[r2SCAN+rVV10] RaGe2Te3Se2 (#227): heat of formation = -0.66 eV atom⁻¹
[DFT (r2SCAN)] Ga4GeAs3 (#215): heat of formation = -0.27 eV atom⁻¹
[DFT (r2SCAN)] YScSe2 (yttrium scandium selenide) (#166): heat of formation = -1.90 eV atom⁻¹
[DFT (r2SCAN)] PtGeO4 (#109): heat of formation = -1.22 eV atom⁻¹
[r2SCAN+rVV10] Be3P2 (beryllium phosphide) (#198): heat of formation = -0.16 eV atom⁻¹
[DFT (r2SCAN)] ordered Mg0.8Cd0.2S (#87): heat of formation = -1.47 eV atom⁻¹
[DFT (r2SCAN)] HfLaSi4C2N5 (#36): heat of formation = -1.22 eV atom⁻¹
[DFT (r2SCAN)] Li5CaLaTe2 (lithium calcium lanthanum telluride) (#129): heat of formation = -0.76 eV atom⁻¹
[r2SCAN+rVV10] InSiSe3 (#12): heat of formation = -0.47 eV atom⁻¹
[DFT (r2SCAN)] BaRu4O8 (barium ruthenium oxide) (#87): heat of formation = -1.44 eV atom⁻¹
[r2SCAN+rVV10] PF3 (#7), non-spin-polarized: heat of formation = -2.51 eV atom⁻¹
[DFT (r2SCAN)] NiSc4N4H (Immm): heat of formation = -1.71 eV atom⁻¹
[r2SCAN+rVV10] LaSc4S6 (lanthanum scandium sulfide) (#5): heat of formation = -2.24 eV atom⁻¹
[DFT (r2SCAN)] intermetallic Y2GaPb5 (#123): heat of formation = -0.37 eV atom⁻¹
[DFT (r2SCAN)] TiNbRu2 (P4/mmm): heat of formation = -0.55 eV atom⁻¹
[DFT (r2SCAN)] TaTiCN (#123): heat of formation = -1.26 eV atom⁻¹